hexagonal SrO(10-11) (P63/mmc) (film 11.9 angstroms in thickness) was studied in rigid-ion Morse (force field), where its surface energy equals 0.86 J m-2.

monoclinic In3GaPSb3(010) (Cm) (film 8.8 angstroms in thickness) was studied in r2SCAN meta-GGA, where its calculated electronic band gap equals 1.15 eV.

Within HSE06 hybrid DFT, Ag substituting for Au (next to 6 Bi and 2 Cu) in Au2Cu4Sn3Bi3 (P3m1) (1 in 6) (remark: doubtful: it includes the strain energy of another functional's geometry) is found to have an energy of substitution of 0.30 eV.

Within DFT (PBEsol), a (10-11) film of ZrB2 (about 13 Å thick) is found to have an average DOS within approximately ±0.2 eV of the Fermi level of 0.222 states/eV per atom.

Within r2SCAN meta-GGA, monoclinic Hf7TiCo4Au4 (Cm) is found to have an average DOS within approximately ±0.4 eV of the Fermi level of 0.605 states/eV per atom and a Hf2CoAu–Ti2CoAu mixing energy (P21/m endmembers as reference) of 7.531 meV/atom.

The Ag_{Au} defect in tetragonal Pt6AuGa (P4/mmm) (1 of 4 replaced) was studied in HSE06 hybrid DFT, where its average DOS within approximately ±0.4 eV of the Fermi level equals 0.677 states/eV per atom.

Within HSE06 hybrid DFT, rhombohedral SrCaNiZn(11-20) (R3m) (film 6.3 angstroms in thickness) is found to have a calculated electronic band gap of 0.00 eV.

Within DFT (PBEsol), orthorhombic ZnVO3 (Cmcm) is found to have a θ_D from elastic constants of 373.6 K.

orthorhombic LuBiO3(100) (Pnma) (film 12.2 angstroms in thickness) was studied in GAM, where its EA equals 3.10 eV.

Bi substituting for Mn in CaMnC2O6 (R-3) (1 in 4) was studied in r2SCAN meta-GGA (remark: doubtful: two programs disagree under PBEsol), where its net spin magnetic moment per cell equals 16 μB.

The Hf_{Zn} (q = 0) defect in hexagonal Hf4ZnInN2 (P-6m2) (32-atom simulation cell) was studied in r2SCAN meta-GGA, where its average outward movement of the atoms coordinating the defect site equals 0.041 Å and its maximum host-atom displacement equals 0.225 Å.

Within DFT (PBEsol), Fe substituting for Pt in NbPtSi (Pnma) (1 in 8) is found to have an average DOS within approximately ±0.4 eV of the Fermi level of 0.555 states/eV per atom.

In3B2PAs4 (Imm2) was studied in DFT (PBEsol), where its transverse acoustic velocity v_T in polycrystalline form equals 2.477 km s⁻¹ and its θ_D from elastic constants equals 298.9 K.

Within MS2, hexagonal LiBaP(11-20) (P63/mmc) (film 11.2 angstroms in thickness) is found to have an E_vac − E_VBM of 3.05 eV.

tetragonal NaLiAl2Se4 (I-4) was studied in PET-OMAD-S+D3(BJ) (machine-learned potential) (remark: doubtful: it relaxed to a cell whose proportions differ from the given one's by over 8%), where its bulk elastic modulus equals 31 GPa.

Within r2SCAN meta-GGA, the Au_{Pd} defect in hexagonal MgHfPd2 (P63/mmc) (1 of 16 replaced) is found to have a unit cell dimension a of 4.382 Å, a c-axis lattice parameter of 8.510 Å, an average distance from the dopant site to its 11 nearest neighbors of 2.849 Å and a ΔV/V (per-atom volumes) of 0.503 %.

Within PET-MAD-S 1.6+D3(BJ) (machine-learned potential), a two-dimensional crystal of monoclinic SnPtS2Se2 (Cm) (layer count 1) is found to have a formation energy from the elements of -0.40 eV per atom.

tetragonal Fe4Pt5Ni4(101) (I4/m) (film 3.4 angstroms in thickness) was studied in DFT (PBEsol), where its surface energy equals 2.42 J m-2.

Within r2SCAN meta-GGA, the V_{Zr} (q = 0) defect (site 2 of 5) in tetragonal HfZr12Al3 (P4/mmm) (32-atom simulation cell) is found to have an average DOS within approximately ±0.4 eV of the Fermi level of 1.003 states/eV per atom.

Within DFT (PBEsol), the Ga_{Sn} defect in hexagonal Ni3Sn (1 of 6 replaced) is found to have an average DOS within approximately ±0.4 eV of the Fermi level of 0.881 states/eV per atom.

VMoS2TeSe (Pm) was studied in TM, where its net spin moment equals 0.14 μB/atom.

Within HSE06 hybrid DFT, rhombohedral Sr3BiO6 (R-3) is found to have an average DOS within approximately ±0.4 eV of the Fermi level of 0.870 states/eV per atom.

Within HSEsol, orthorhombic V2Rh3(001) (Immm) (film 6.9 angstroms in thickness) (remark: doubtful: it includes the strain energy of another functional's geometry) is found to have a surface energy of 2.53 J m-2.

tetragonal Ni6SnSe2(100) (I4mm) (film 5.5 angstroms in thickness) was studied in r2SCAN meta-GGA, where its average distance from each atom to its closest neighbor equals 2.362 Å, its film thickness t from the outermost nuclear positions equals 4.239 Å and its minimum nearest-neighbour distance equals 2.252 Å.